First-principles data

Crystal	Space group	Method	Result
Li2CuPdF6	P1	r²SCAN	hole mass (at 13° from the normal to the ac plane) 4.3 m_e; hole mass (at 17° from c) 12 m_e; hole mass (at 11° from a) 15 m_e
Sn2Na2S3	Cm, monoclinic	HSE	computed least direct gap 1.97 eV; computed band gap with spin-orbit coupling 1.90 eV; computed least direct gap with spin-orbit coupling 1.96 eV
Co6Hf5Mg	Immm, orthorhombic	r²SCAN	field gradient Vzz (Mg) -0.23 ×10²¹ V/m²; field gradient's asymmetry (Mg) 0.02; quadrupole coupling size (Mg) 1.12 MHz; highest NQR line (Mg) 0.337 MHz
VMg2Lu3S8	R-3m, rhombohedral	r2SCAN shifted to the HSE06 gap	refractive index at 589 nm (across c) 2.40; refractive index at 589 nm (along c) 2.48
RhPdSe4	P2/m, monoclinic	r2SCAN+rVV10	colour CIELAB (L*) 81; colour CIELAB (a*) -1; colour CIELAB (b*) 3; colour CIELAB (C*) 3
Y2Pt2In3	C2/m	r²SCAN	nearest neighbours (Pt–In) 2.74 Å; nearest neighbours (Y–Pt) 3.00 Å
SrGa2O4	P21	r²SCAN	nearest neighbours (Ga–O) 1.83 Å; nearest neighbours (Sr–O) 2.50 Å
CdLaCsO3	P2_1/m, monoclinic	HSE	computed band gap 3.57 eV
Ga4Ru4Sr3	I-43m, cubic	r²SCAN	shear modulus 41.9 GPa; Young's modulus 108 GPa; Poisson ratio 0.29; density 6.69 g/cm³; hydrostatic bulk modulus 87.9 GPa; universal anisotropy index 0.00
InFeCsF6	C2, monoclinic	r2SCAN+U	electrons per atom (filled shells, Cs 5p) 6.0; band centre from the valence band top (filled shells, Cs 5p) -7.52 eV; electrons per atom (filled shells, Fe 3d) 6.1; band centre from the valence band top (filled shells, Fe 3d) -3.32 eV; electrons per atom (filled shells, In 5s) 0.4; band centre from the valence band top (filled shells, In 5s) -7.44 eV
W2U2Cs2O13	P-1, triclinic	r2SCAN shifted to the HSE06 gap	refractive index at long wavelengths 1.86; electronic permittivity 3.45; refractive index at 589 nm 1.90; birefringence at long wavelengths 0.058; birefringence at 589 nm 0.041; Abbe number 26
YbAgCs2Cl6	Fm-3m, cubic	r2SCAN+rVV10	energy above hull 0.0 meV/atom; cohesive energy 3.62 eV/atom; density 4.31 g/cm³; formation energy with spin-orbit coupling -2.144 eV/atom